Calculated properties

r²SCAN gives GaZn$_5$Ag$_4$ (P4/mmm) an interband imaginary permittivity ε″ at 0.5 eV of 58, an interband imaginary permittivity ε″ at 0.75 eV of 37, an interband imaginary permittivity ε″ at 1 eV of 46, an interband imaginary permittivity ε″ at 1.25 eV of 39, an interband imaginary permittivity ε″ at 1.5 eV of 26 and an interband imaginary permittivity ε″ at 2 eV of 14.
r²SCAN predicts that NiLa$_2$Ge (P2$_1$/m) has an interband imaginary permittivity ε″ at 0.5 eV of 54, an interband imaginary permittivity ε″ at 0.75 eV of 33, an interband imaginary permittivity ε″ at 1 eV of 28, an interband imaginary permittivity ε″ at 1.25 eV of 23, an interband imaginary permittivity ε″ at 1.5 eV of 21 and an interband imaginary permittivity ε″ at 2 eV of 16.
r²SCAN gives ZrRuRhAl (F-43m) an interband imaginary permittivity ε″ at 3 eV of 16 and an interband imaginary permittivity ε″ at 5 eV of 15.
r²SCAN gives AlPd$_4$La$_2$Si$_3$ (P-4m2) an interband imaginary permittivity ε″ at 3 eV of 7.6 and an interband imaginary permittivity ε″ at 5 eV of 7.3.
r²SCAN gives Ga$_2$Ni$_6$Mg$_3$ (Im-3m) an interband imaginary permittivity ε″ at 0.5 eV of 64, an interband imaginary permittivity ε″ at 0.75 eV of 53, an interband imaginary permittivity ε″ at 1 eV of 43, an interband imaginary permittivity ε″ at 1.25 eV of 31, an interband imaginary permittivity ε″ at 1.5 eV of 30 and an interband imaginary permittivity ε″ at 2 eV of 17.
r2SCAN+rVV10 gives NdTe$_2$ (P4/nmm) an interband imaginary permittivity ε″ at 0.5 eV of 4.0, an interband imaginary permittivity ε″ at 0.75 eV of 1.5, an interband imaginary permittivity ε″ at 1 eV of 1.4, an interband imaginary permittivity ε″ at 1.25 eV of 2.1, an interband imaginary permittivity ε″ at 1.5 eV of 3.0 and an interband imaginary permittivity ε″ at 2 eV of 3.6.
r²SCAN gives Sn$_5$Ni$_2$Mg$_4$ (P2/m) an interband imaginary permittivity ε″ at 0.5 eV of 101, an interband imaginary permittivity ε″ at 0.75 eV of 66, an interband imaginary permittivity ε″ at 1 eV of 59, an interband imaginary permittivity ε″ at 1.25 eV of 43, an interband imaginary permittivity ε″ at 1.5 eV of 32 and an interband imaginary permittivity ε″ at 2 eV of 22.
r²SCAN gives Ga$_5$Rh$_4$Y$_2$ (Fmmm) an interband imaginary permittivity ε″ at 0.5 eV of 73, an interband imaginary permittivity ε″ at 0.75 eV of 43, an interband imaginary permittivity ε″ at 1 eV of 23, an interband imaginary permittivity ε″ at 1.25 eV of 22, an interband imaginary permittivity ε″ at 1.5 eV of 22 and an interband imaginary permittivity ε″ at 2 eV of 17.
r²SCAN gives Sr3In5 (Cmcm) an interband imaginary permittivity ε″ at 3 eV of 13 and an interband imaginary permittivity ε″ at 5 eV of 3.9.
r²SCAN predicts that Al$_6$Pt$_4$Ba (P-6m2) has an interband imaginary permittivity ε″ at 0.5 eV of 94, an interband imaginary permittivity ε″ at 0.75 eV of 73, an interband imaginary permittivity ε″ at 1 eV of 47, an interband imaginary permittivity ε″ at 1.25 eV of 24, an interband imaginary permittivity ε″ at 1.5 eV of 20 and an interband imaginary permittivity ε″ at 2 eV of 13.
r²SCAN gives Ti3Ni2Au3 (P-62m) an interband imaginary permittivity ε″ at 0.5 eV of 55, an interband imaginary permittivity ε″ at 0.75 eV of 43, an interband imaginary permittivity ε″ at 1 eV of 42, an interband imaginary permittivity ε″ at 1.25 eV of 34, an interband imaginary permittivity ε″ at 1.5 eV of 23 and an interband imaginary permittivity ε″ at 2 eV of 27.
r²SCAN gives SnGa$_6$Zn (P4/mmm) an interband imaginary permittivity ε″ at 3 eV of 5.2 and an interband imaginary permittivity ε″ at 5 eV of 1.0.
r²SCAN predicts that SnAg$_4$Pd (C2/m) has an interband imaginary permittivity ε″ at 0.5 eV of 70, an interband imaginary permittivity ε″ at 0.75 eV of 46, an interband imaginary permittivity ε″ at 1 eV of 37, an interband imaginary permittivity ε″ at 1.25 eV of 24, an interband imaginary permittivity ε″ at 1.5 eV of 15 and an interband imaginary permittivity ε″ at 2 eV of 9.2.
r²SCAN gives Fe$_4$TiY (F-43m) an interband imaginary permittivity ε″ at 0.5 eV of 29, an interband imaginary permittivity ε″ at 0.75 eV of 39, an interband imaginary permittivity ε″ at 1 eV of 54, an interband imaginary permittivity ε″ at 1.25 eV of 34, an interband imaginary permittivity ε″ at 1.5 eV of 38 and an interband imaginary permittivity ε″ at 2 eV of 26.
r²SCAN gives Zn$_3$FeSc$_2$ (R-3m) an interband imaginary permittivity ε″ at 0.5 eV of 65, an interband imaginary permittivity ε″ at 0.75 eV of 41, an interband imaginary permittivity ε″ at 1 eV of 33, an interband imaginary permittivity ε″ at 1.25 eV of 24, an interband imaginary permittivity ε″ at 1.5 eV of 21 and an interband imaginary permittivity ε″ at 2 eV of 15.
r²SCAN gives Sr2Mg5Al5 (Pmmm) an interband imaginary permittivity ε″ at 3 eV of 12 and an interband imaginary permittivity ε″ at 5 eV of 2.2.
r²SCAN gives HfZrGe (I4/mmm) an interband imaginary permittivity ε″ at 3 eV of 13 and an interband imaginary permittivity ε″ at 5 eV of 9.4.
r²SCAN gives SnCo$_3$N (Fd-3m) an interband imaginary permittivity ε″ at 0.5 eV of 16, an interband imaginary permittivity ε″ at 0.75 eV of 38, an interband imaginary permittivity ε″ at 1 eV of 49, an interband imaginary permittivity ε″ at 1.25 eV of 37, an interband imaginary permittivity ε″ at 1.5 eV of 29 and an interband imaginary permittivity ε″ at 2 eV of 21.
r²SCAN predicts that AlZn$_2$Ni$_3$ (P-3m1) has an interband imaginary permittivity ε″ at 0.5 eV of 24, an interband imaginary permittivity ε″ at 0.75 eV of 9.5, an interband imaginary permittivity ε″ at 1 eV of 9.4, an interband imaginary permittivity ε″ at 1.25 eV of 11, an interband imaginary permittivity ε″ at 1.5 eV of 13 and an interband imaginary permittivity ε″ at 2 eV of 11.
r²SCAN gives Co$_2$HfSi$_2$ (I4/mmm) an interband imaginary permittivity ε″ at 3 eV of 11 and an interband imaginary permittivity ε″ at 5 eV of 8.4.
r²SCAN gives Ca2PdAl3 (R-3m) an interband imaginary permittivity ε″ at 3 eV of 5.4 and an interband imaginary permittivity ε″ at 5 eV of 6.7.
r²SCAN gives Al$_2$Pt$_3$Ba (P6/mmm) an interband imaginary permittivity ε″ at 0.5 eV of 46, an interband imaginary permittivity ε″ at 0.75 eV of 60, an interband imaginary permittivity ε″ at 1 eV of 33, an interband imaginary permittivity ε″ at 1.25 eV of 28, an interband imaginary permittivity ε″ at 1.5 eV of 18 and an interband imaginary permittivity ε″ at 2 eV of 10.
r²SCAN predicts that SnSc$_3$N (Cmmm) has an interband imaginary permittivity ε″ at 0.5 eV of 30, an interband imaginary permittivity ε″ at 0.75 eV of 19, an interband imaginary permittivity ε″ at 1 eV of 22, an interband imaginary permittivity ε″ at 1.25 eV of 19, an interband imaginary permittivity ε″ at 1.5 eV of 17 and an interband imaginary permittivity ε″ at 2 eV of 14.
r2SCAN+rVV10 gives Sn2AsSe (R-3m) an interband imaginary permittivity ε″ at 0.5 eV of 11, an interband imaginary permittivity ε″ at 0.75 eV of 2.5, an interband imaginary permittivity ε″ at 1 eV of 1.0, an interband imaginary permittivity ε″ at 1.25 eV of 2.3, an interband imaginary permittivity ε″ at 1.5 eV of 17 and an interband imaginary permittivity ε″ at 2 eV of 60.